First-principles data

Task: estimate the B3LYP-D4/C-PCM with 12 explicit outer waters result for aqueous [In(HO2)3(H2O)3] (octahedral, singlet, ligand bound by 3 O, protonated at O ×3; ligand, in any protonation state: peroxide).
Answer: mean bond length from In to the ligand's O 2.160 Å, mean bond length from In to water 2.279 Å, number of hydrogen bonds donated to the outer waters 6 and number of hydrogen bonds accepted from the outer waters 8

Task: estimate the B3LYP-D4/C-PCM with 12 explicit outer waters result for [In(H₃SiO₄)(H₂O)₅]2+ (solvent: water) (octahedral, singlet, ligand bound by 1 O, protonated at O ×3; ligand, in any protonation state: silicate).
Answer: mean bond length from In to the ligand's O 2.089 Å, mean bond length from In to water 2.225 Å, number of hydrogen bonds donated to the outer waters 11 and number of hydrogen bonds accepted from the outer waters 3